First-principles data

compound	system	functional	remark	result
Ru(PF$_2$)(PF$_3$)* fragmentation step giving Ru(PF$_3$)* + PF$_2$* on an Ru(0001) slab	-	harmonic transition-state theory on RPBE//rev-vdW-DF2	a bond is so stretched that an adsorbate may be little more than its pieces; a ligand is bound by another atom than usual	log10 of the site-normalized backward rate constant in s⁻¹ at unit coverages, 300 °C 7.0
MoO$_2$I$_2$* → MoOI$_2$* + O* on Mo(111)	-	harmonic transition-state theory on optB88-vdW//rev-vdW-DF2	the same calculation in rev-vdW-DF2 missed its lab check on barriers; a bond is so stretched that an adsorbate may be little more than its pieces; a lower minimum than the products' lies just after the saddle; it probably has a faster way to split	log10 of the site-normalized backward rate constant in s⁻¹ at unit coverages, 300 °C 8.8
the reaction SiH2F2* → SiHF2* + H* on Si-terminated C54-TiSi2(111)	-	harmonic transition-state theory on RPBE//rev-vdW-DF2	the path may rise further; only an estimate, as no saddle converged	log10 of the site-normalized backward rate constant in s⁻¹ at unit coverages, 300 °C 9.4; reactive sticking coefficient at 300 °C (log10) -6.0
the reaction HI* → H* + I* on Si-terminated TaSi2(10-12)	-	harmonic transition-state theory on r2SCAN+rVV10//rev-vdW-DF2	the same calculation in rev-vdW-DF2 missed its lab check on barriers; the surface itself rearranges	log10 of the site-normalized backward rate constant in s⁻¹ at unit coverages, 300 °C -2.9
reaction Mo((CH3)3CNH)((CH3)3CN)(NH2)* → Mo((CH3)3CNH2)((CH3)3CN)(NH)* on Mo/N-terminated β-Mo2N(001)	-	harmonic transition-state theory on rev-vdW-DF2	this method missed its lab check on barriers	base-10 logarithm of the reverse reaction rate constant in s⁻¹ at 300 °C 7.8
splitting of chemisorbed BBB into adsorbed B2 and a boron adatom on Si-terminated CoSi$_2$(111)	-	harmonic transition-state theory on RPBE//rev-vdW-DF2	the saddle has no imaginary mode on a rigid slab; the surface itself rearranges; a lower path, on which other bonds change too, may exist	log10 of the site-normalized backward rate constant in s⁻¹ at unit coverages, 300 °C 2.0
the reaction Al(CH2CHCH2)(C2H5)2* → Al(C2H5)2* + CH2CHCH2* on Al/Co-terminated CoAl(110)	-	harmonic transition-state theory on r2SCAN+rVV10//rev-vdW-DF2	the same calculation in rev-vdW-DF2 missed its lab check on barriers; the saddle has no imaginary mode on a rigid slab; the slab's lower magnetic state isn't used	log10 of the site-normalized backward rate constant in s⁻¹ at unit coverages, 300 °C 9.5; reactive sticking coefficient at 300 °C (log10) 0.0
the reaction ring-C6* → chain-C6* on Si-terminated tetragonal WSi2(112)	chain-C6: a chain of bare carbon atoms, ring-C6: a ring of bare carbon atoms	harmonic transition-state theory on r2SCAN+rVV10//rev-vdW-DF2	the same calculation in rev-vdW-DF2 missed its lab check on barriers	base-10 logarithm of the reverse reaction rate constant in s⁻¹ at 300 °C -13.4
H$_2$(ads) → 2 H(ads) on Rh(211) with 15.0 preadsorbed H atoms per nm²	surface cell area 1.07 nm²	harmonic transition-state theory on RPBE//rev-vdW-DF2	getting through the layer probably has a higher barrier	log10 of the site-normalized backward rate constant in s⁻¹ at unit coverages, 300 °C 8.7; log10 γ (reaction probability per gas-phase collision with the surface, no blocking by the layer, 300 °C) -3.1
the reaction TiCpCl3* + Al* → TiCpCl2* + AlCl* on Al-terminated Al3Ti(110)	-	harmonic transition-state theory on RPBE//rev-vdW-DF2	a lower path, on which other bonds change too, may exist	log10 of the site-normalized backward rate constant in s⁻¹ at unit coverages, 300 °C -3.3
splitting of surface-bound SiI$_3$N(C(CH$_3$)(NCH$_3$))(CH$_3$) into surface-bound SiI$_2$N(C(CH$_3$)(NCH$_3$))(CH$_3$) and one iodine adatom on the Ni-terminated (100) face of δ-phase Ni$_2$Si (unit cell with b < a < c)	-	harmonic transition-state theory on r2SCAN+rVV10//rev-vdW-DF2	the same calculation in rev-vdW-DF2 missed its lab check on barriers	log10 of the site-normalized backward rate constant in s⁻¹ at unit coverages, 300 °C -9.5; reactive sticking coefficient at 300 °C (log10) 0.0
CCCC(a) → CCC(a) + C(a), NbSi$_2$(10$\bar{1}$2), Si termination	-	harmonic transition-state theory on rev-vdW-DF2	this method missed its lab check on barriers; the surface itself rearranges; a lower minimum than the products' lies just after the saddle	log10 of the site-normalized backward rate constant in s⁻¹ at unit coverages, 300 °C 3.0